ScTb2Se3 (P-3m1) by r2SCAN -> logarithmic average phonon frequency ω_log in r2SCAN 9.4 meV, intrinsic London penetration depth 48 nm, clean-limit coherence length (r2SCAN) 77 nm, r2SCAN superconducting gap anisotropy on the Fermi surface 61 %, λ⟨ω²⟩ (r2SCAN) 141 meV²
CaYAl6 (P4/mmm) by r2SCAN -> logarithmic average phonon frequency ω_log in r2SCAN 21.8 meV, London magnetic penetration depth of the defect-free crystal from r2SCAN 40 nm, clean-limit coherence length (r2SCAN) 7349 nm, λ⟨ω²⟩ (r2SCAN) 202 meV²
Nb6SiSb (F4_132) by r2SCAN -> logarithmic average phonon frequency ω_log in r2SCAN 18.8 meV, London magnetic penetration depth of the defect-free crystal from r2SCAN 97 nm, clean-limit coherence length (r2SCAN) 21 nm, r2SCAN superconducting gap anisotropy on the Fermi surface 25 %, λ⟨ω²⟩ (r2SCAN) 340 meV²
Mg2NiAl3 (P63/mmc) by r2SCAN -> logarithmic average phonon frequency ω_log in r2SCAN 24.8 meV, λ⟨ω²⟩ (r2SCAN) 258 meV²